Simulation summary

According to r²SCAN shifted to the HSE06 gap, BaB₂S₄ (space group Cc, No. 9) has a direct-transition absorption onset at α = 1 × 10⁴ cm⁻¹ of 3.83 eV, a calculated absorption onset relative to the band gap of 0.14 eV, a direct-transition absorption onset at α = 10 × 10⁴ cm⁻¹ of 4.27 eV, a direct contribution to the absorption coefficient at 589 nm of 0.00 per μm and an ideal solar conversion efficiency of a 0.5 micron thick PV cell without phonon-assisted absorption of 0.2 %.

According to DFT-r2SCAN, Sr3Ir2Sn4 (space group C2/m) has a bulk elastic modulus of 56 GPa.

According to DFT-r2SCAN, Hf₃Ru₄Sb (space group R-3m, No. 166) has a saturation magnetization of 0.081 T and a spin polarization P at the Fermi energy of 90 %.

According to r²SCAN+U+rVV10, Mn2SiO3(OH)2·H2O (space group Pca21) has a minimum H–O interatomic distance of 0.97 Å, a minimum Si–O interatomic distance of 1.61 Å and a minimum Mn–O interatomic distance of 2.11 Å.

At the DFT-r2SCAN level, CaPdAl₄ (space group Cmcm, No. 63) shows an average Ca Bader charge of 1.31 e, an average Pd Bader charge of -3.52 e and an average Al Bader charge of 0.55 e.

At the DFT-r2SCAN level, La3FeC4 (space group C2/m) shows a NN C–C separation of 1.34 Å, a minimum Fe–C interatomic distance of 1.82 Å and a minimum La–C interatomic distance of 2.62 Å.

According to DFT-r2SCAN, Hf3CoNi2 (space group P4/mmm) has a plasma frequency ωp of 4.74 eV, a Fermi-surface rms average of vF of 4.66 ×10⁵ m/s, an interconnect figure of merit ρλ of 10.6 ×10⁻¹⁶ Ω m², a lowest plasma frequency ωp of 3.77 eV, a maximum plasma frequency of 5.16 eV and a product of resistivity and electron mean free path along the most favourable axis of 9.09 ×10⁻¹⁶ Ω m².

In the lab, Ta2C (hexagonal) shows a density of 15.1 g/cm³ (298 K). According to DFT-r2SCAN, Ta2C (space group Pnnm) has a modulus of elasticity in shear of 152 GPa, an elastic modulus (E) of 384 GPa, a transverse contraction ratio of 0.27, a calculated density of 15 g/cm3, an inverse volume compressibility of 275 GPa and a universal elastic anisotropy index of 0.19.

According to DFT-r2SCAN, YMg₂Ni₉ (space group R-3m, No. 166) has a net spin moment of 0.27 μB/atom.

At the r²SCAN with spin–orbit coupling level, NbMn₃Pd₁₂ (space group P4/mmm, No. 123) shows an anisotropy constant K of 0.044 MJ/m³, a magnetic anisotropy ΔE of 0.022 meV per magnetic atom and a magnetic polarization J (spin only) of 0.69 T.

According to DFT-r2SCAN, Sr₃RhIn₃Ge₂ (space group P-62m, No. 189) has a calculated band-gap energy of 0.00 eV.

According to DFT-r2SCAN, Sr₅Ru₂N₇ (space group P-1, No. 2) has a hole effective mass along a direction 7° from [1−10] of 3.8 m₀, a hole effective mass along a direction 19° from [110] of 5.2 m₀ and a mh at 13° to the (001) plane normal of 10 m₀.

According to DFT-r2SCAN, TaVW (space group Imma, No. 74) has a modulus of elasticity in shear of 103 GPa, an elastic modulus (E) of 271 GPa, a transverse contraction ratio of 0.31, a calculated density of 14.3 g/cm3, an inverse volume compressibility of 243 GPa and a universal elastic anisotropy index of 0.06.

At the DFT-r2SCAN level, Ca₂ScPt₄Ge₃ (space group P-4m2, No. 115) shows an occupation n_3d per Sc atom of 1.9, an occupied Sc 3d band centre relative to EF of -2.70 eV, an occupation n_5d per Pt atom of 9.1, an occupied Pt 5d band centre relative to EF of -3.89 eV, an occupation n_4s per Ge atom of 1.5 and an occupied Ge 4s band centre relative to EF of -9.31 eV.

According to DFT-r2SCAN, VRhPtZn (space group P4mm, No. 99) has an absolute local spin moment on V including SOC of 1.07 μ_B.

According to DFT-r2SCAN, Pd9In2Sn (space group P4/mmm) has a reflectance (λ = 450 nm) of 61 %, a reflectance (λ = 550 nm) of 65 %, a reflectance (λ = 633 nm) of 69 % and a reflectance (λ = 650 nm) of 68 %.